Computed values

layer of Me-amd* on Ni(111), 0.85 nm² cell, Me-amd: N,N'-dimethylacetamidinate
functional: rev-vdW-DF2
remark: not checked against measurements
mean formation energy per adsorbate (1.2 per nm², against CH4(g), NH3(g) and H2(g)): 3.18 eV
mean formation energy per adsorbate (2.4 per nm², against CH4(g), NH3(g) and H2(g)): 3.27 eV
mean formation energy per adsorbate (3.5 per nm², against CH4(g), NH3(g) and H2(g)): 3.57 eV

second transition state in the aqueous cleavage of the Si-O bond of Si(OH)3-OSiH3 (a cluster model of SiO2) by HO2⁻ (keeping its O-O bond), 3 further explicit waters, etchant at 1 mol/L, associative path; at this point: Si-O breaks
functional: B3LYP-D4/C-PCM
Si-O distance (bond to the leaving group): 2.297 Å
magnitude of the imaginary frequency: 188 cm-1

(100) silicon substrate, originally bare with buckled dimers in a p(2×2) pattern, that has taken up 3.4 × 10¹⁴ HF/cm², recoil ejection of F from the surface, F recoil perpendicular to and away from the surface, outermost site, 1 F–Si surface bond, cell area 1.18 nm², 0 K
functional: RPBE on r2SCAN geometries
remark: the same calculation in r2SCAN missed its lab check on differences between elements' cohesive energies
frozen-atom removal energy (to take neutral F far away with every atom frozen): 5.58 eV

a-SiO2 slab with 4.1 surface OH per nm², full inhibitor layer of FC6H4NH2 (bound by FC6H4NH2 + OH* → C6H5NF* + H2O), surface cell area 1.45 nm², 3.4 molecules nm⁻²
functional: HSE06-D3(BJ)//r2SCAN+rVV10
remark: r2SCAN+rVV10 missed its lab check on layers' densities and losses; one patch of a glass that a learned potential made; the full layer is unfavourable at 200 °C and 100 Pa; the slab has a lower form; this layer may not form
mean reaction energy per molecule: 0.06 eV
reaction energy of putting back the most weakly held molecule: 0.19 eV

amorphous In-Zn oxide (In:Zn = 5:1), In atom (with a share of the trapped electrons; neighbours O at 2.12, 2.16 and 2.19 Å; nearest metal Zn at 2.78 Å; 2.99 Å from the defect) at interstitial H (charge -1; as a hydroxyl; nearest metals Zn at 2.5 Å, In at 2.6 Å, In at 2.8 Å, In at 2.9 Å and In at 2.9 Å)
functional: r2SCAN
remark: such values missed their lab check, which had only other elements; a learned potential made the glass; it may ionize in a larger cell; metals trap two of the electrons, and in HSE06 such forms are almost never as stable as charge +1; includes a lasting rearrangement of the glass
quadrupole coupling C_Q of ¹¹⁵In: -254 MHz
field-gradient asymmetry η: 0.13

bare Mo(110) surface, reaction [C6H5O]* + MoO2Cl2 → Cl* + [C6H5O]MoO2Cl* at a full inhibitor layer of phenol (bound by phenol → C6H5O* + ½ H2; 2.6 per nm²), surface cell area 1.54 nm²
functional: optB88-vdW//r2SCAN+rVV10
remark: not checked against measurements; the top may be a constrained point on the way into the layer
transition-state energy (relative to the separated reactants): 0.30 eV

a-InGaZnO4, Zn atom (neighbours O at 1.99, 1.99 and 2.00 Å; H at 1.59 Å; nearest metal Zn at 2.69 Å; 1.59 Å from the defect) at an O vacancy holding two H (charge 0; as two H on metals; the missing O was bonded to 1 Ga and 3 Zn; nearest metals Zn at 1.7 Å, Zn at 1.9 Å, Zn at 2.5 Å, Ga at 3.1 Å and In at 3.4 Å)
functional: r2SCAN
remark: not checked against measurements; a learned potential made the glass; with the core hole its sign may differ
initial-state Zn 1s binding-energy shift (relative to its element's mean in the defect-free film): 0.66 eV
initial-state Zn 1s binding-energy shift (relative to the same atom without the defect): 0.47 eV

alpha-Al2O3, S_O, total magnetic moment 1 μB for q = +3 and 0 μB for q = +2, metastable configuration at q = +2
functional: DD-r2SCAN
remark: it has rearranged away from the named sites; one charge is never the lowest (negative U); one vibration describes it poorly; other motions may carry the capture; the carrier changes its orbital on the way; such barriers missed their lab check, and real ones can be far lower
Marcus capture barrier (hole capture at charge +2): 0.01 eV

gas-phase reaction ZnH(SMe) → ZnH + SMe
functional: a collision-limit estimate on ωB97M-V//PBE0-D3(BJ)
remark: not checked against measurements
log10 of an upper bound on the high-pressure rate constant in s⁻¹ (200 °C): -19.1
log10 of an upper bound on the high-pressure rate constant in s⁻¹ (300 °C): -12.8
log10 of an upper bound on the high-pressure rate constant in s⁻¹ (400 °C): -8.4

gas-phase electron–Si(GeH3)Cl3 collision process yielding the Si(GeH3)Cl2⁺ fragment ion, a neutral Cl atom and 2 free electrons
functional: CCSD(T)//ωB97X-D3(BJ)
remark: not checked against measurements
thermochemical threshold energy at 0 K: 11.82 eV

wurtzite Al0.75Sc0.25N with Lu on 2.08% of the cation sites, stress-free, one quasi-random Al35Sc12LuN48 cell
functional: r2SCAN+rVV10
longitudinal sound speed along c at open circuit: 9.05 km/s

a layer of atomic H on the Ir(111) surface, 15.5 H atoms/nm²
functional: BEEF-vdW on rescaled rev-vdW-DF2 geometries
remark: the same calculation in rev-vdW-DF2 missed its lab check on pure metals
mean adsorption energy per H atom (H taken from gaseous ½ H2, negative if exothermic): -0.19 eV

pre-reaction complex of the gas-phase oxidative addition MoI4 + NH3 → MoH(NH2)I4, triplet multiplicity
functional: ωB97X-D3(BJ)
N-H distance (bond that the reaction breaks): 1.02 Å
N-H Mayer bond order (bond that the reaction breaks): 0.96
Mo-N distance (bond that the reaction forms): 2.28 Å
Mo-N Mayer bond order (bond that the reaction forms): 0.43
Mo-H distance (bond that the reaction forms): 2.80 Å
Mo-H Mayer bond order (bond that the reaction forms): 0.00

polar dissociation of an isolated TiF(OH)3 molecule to TiF(OH)2⁺ and OH⁻ by electron impact
functional: ωB97M-V//ωB97X-D3(BJ)
remark: not checked against measurements
thermochemical threshold energy at 0 K: 10.72 eV

clean W(110) surface versus an a-SiO2 surface with 4.1 OH groups per nm², initial uptake of tetraisopropoxohafnium after the inhibitor aniline (100 Pa; a full layer wherever it stays), under 10 Pa of precursor
functional: transition-state theory on r2SCAN+rVV10 (no better than guessing on published processes)
remark: this method missed its lab check on sticking probabilities; first steps on ideal surfaces, not a film's selectivity; one patch of a glass that a learned potential made; the slab has a lower form; this approach missed its lab check on selectivity; uptake on W(110) may be too high
log10 of the uptake rate on W(110) over that on SiO2 (150 °C): 0.0
log10 of the uptake rate on W(110) over that on SiO2 (250 °C): 0.0
log10 of the uptake rate on W(110) over that on SiO2 (350 °C): 0.0

a free-standing (100) film of 6 cation layers cut from antipolar orthorhombic (Pbca) Hf0.5Zr0.5O2, indexed on a 10.0 × 5.2 × 5.1 Å cell, Hf and Zr in alternate planes, with 1 × (O replaced by 2 F) on each face per 27 Å² cell
functional: r2SCAN+rVV10
remark: not checked against measurements
change from the bulk in the spacing between cation layers 1 and 2 (counted from the surface, mean of both faces): 0.7 %
change from the bulk in the spacing between cation layers 2 and 3 (counted from the surface, mean of both faces): 0.1 %
change from the bulk in the spacing between cation layers 3 and 4 (counted from the surface, mean of both faces): 0.0 %

the gas-phase dissociative electron attachment e⁻ + SiHBr2I → SiBr2I⁻ + H
functional: PBE0-D3(BJ)//ωB97X-D3(BJ)
remark: not checked against measurements
thermochemical threshold energy at 0 K: 0.41 eV

zincite (ZnO), C_O, charge -1, spin 1/2, about C1 symmetry, nucleus: C with 4 Zn at 1.95 to 1.97 Å, part of the defect and with the most spin
functional: r2SCAN on HSE06 geometries
remark: in a test radical the isotropic part was over 25% off the all-electron value
isotropic ¹³C hyperfine coupling a: 96.4 MHz
axial ¹³C hyperfine coupling b (A∥ = a + 2b): 53.5 MHz

antipolar orthorhombic (Pbca) ZrO2 with La on 6.25% of the cation sites and Nb on 6.25% of the cation sites, stress-free, one quasi-random Zr28La2Nb2O64 cell
functional: HSE06 on r2SCAN+rVV10 geometries
remark: not checked against measurements
computed band gap (counting any defect levels): 4.59 eV

Mg and Sn co-doped wurtzite AlN (12.5% and 12.5% of cation sites, respectively), 0 GPa, Al36Mg6Sn6N48 quasirandom supercell, single configuration
functional: r2SCAN+rVV10
remark: not checked against measurements
lattice constant a: 3.185 Å
lattice constant c: 5.085 Å

ferroelectric orthorhombic HfO2, Nb_Hf, atoms exchanged with reservoirs of the pure elements
functional: r2SCAN with HSE06 band edges
remark: not checked against measurements
formation energy with Fermi level in mid gap: 2.62 eV
most stable charge with Fermi level in mid gap: 1 e

reaction cyclo[C(CH2CH3)CH2CH2CHCH]* → EtCpH* + H* on Al-terminated RuAl(100), EtCpH: 1-ethylcyclopentadiene
functional: harmonic transition-state theory on r2SCAN+rVV10//rev-vdW-DF2
remark: the same calculation in rev-vdW-DF2 missed its lab check on barriers
log10 of the forward rate constant in s⁻¹ (200 °C): 1.0
log10 of the forward rate constant in s⁻¹ (300 °C): 3.1
log10 of the forward rate constant in s⁻¹ (400 °C): 4.5
log10 of the backward rate constant in s⁻¹ (300 °C, per site at unit coverages): 5.9

free-standing (110) slab of tetragonal (P42/nmc) ZrO2 with 6 cation layers, symmetry-constrained bare slab at +3% biaxial strain, indexed to a 3.6 × 3.6 × 5.2 Å cell
functional: HSE06 on r2SCAN+rVV10 geometries
remark: this method missed its lab check; keeps its phase only while its symmetry is held; the k-mesh can miss a band edge
ionisation energy (from the bulk band edge, mean of both faces): 8.53 eV

the aqueous reaction CH3C(O)OOH + SiF(GeH3)3 → CH3COOH + SiF(GeH3)2(OGeH3), undissociated molecules at 1 mol/L in pure water, no explicit solvent
functional: ωB97M-V/SMD//B3LYP-D4
remark: checked against only a few measurements
Gibbs energy of reaction at 25 °C: -452.2 kJ/mol
electronic energy of reaction: -457.9 kJ/mol